Computed values

We ran RPBE on CH2 adsorbed on bare Ru(0001) (coverage 0.99 per nm², intact) and found that its closest bonding distance of adsorbate C to surface Ru is 2.08 Å.